We ran PBE0@PBE on the Fᵢ× defect in aluminum gallium fluoride (AlGaF₆) (space group R3̄, No. 148) (periodic cell with 32 atoms) and found that its computed electronic gap between occupied and empty levels is 4.922 eV and its largest atomic spin magnetic moment is 0.567 μ_B.
We ran PET-OMAD-S (machine-learned potential) on SnCsI₂Cl (space group P4/mmm, No. 123) and found that its Debye temperature from elastic wave velocities is 134.5 K.
When a (100) surface slab of intermetallic TiZr (thickness ≈ 8 Å, indexed as {11-20} in the underlying hexagonal cell, V substituted for the outermost Ti) is calculated with DFT (PBEsol), the vacuum work function is 3.48 eV.
We ran SevenNet-0 (machine-learned potential) on intermetallic PtNiAl₂ (100) (space group I4/mmm, No. 139) (6.2 Å thick film) and found that its specific surface energy is 1.13 J/m^2.
We ran DFT-LDA on hafnium molybdenum cobalt silicide (HfMoCo₂Si₂) (space group Pmn2₁, No. 31) and found that its formation enthalpy is -0.81 eV atom⁻¹.
We ran DFT-LDA on intermetallic Ru₃Co₄ (100) (space group C2/m, No. 12) (12.4 Å thick film) and found that its vacuum work function is 5.19 eV.
We ran PBE+D3(BJ) on a sheet of HfSSe (space group C2/m) (2 layers) and found that its electron effective mass is 0.46 m_e.
We ran DFT (PBEsol) on the Vac(Co)× defect in cobalt nickel silicide (Co₃NiSi₈) (space group Pm3̄m, No. 221) (24-atom simulation cell, with respect to the elemental phases) and found that its formation energy is 2.94 eV.
We ran SevenNet-l3i5 (machine-learned potential) on intermetallic TaAl (110) (space group P4/mmm, No. 123) (9.9 Å thick film) and found that its specific surface energy is 2.02 J/m^2.
When Sn₃SiGe₄ (space group P4̄3m, No. 215) is calculated with GFN1-xTB (tight binding), the volume is 26.7 Å^3/atom.
We ran HSEsol on sodium hafnium tungsten oxide (Na₂HfWO₆) (space group R3̄, No. 148) and found that its computed VBM–CBM gap is 3.48 eV.
When a (100) film of ZrO2 (about 10 Å thick, with S for the outermost O) is calculated with HSE06@PBE, the electron affinity is 4.67 eV.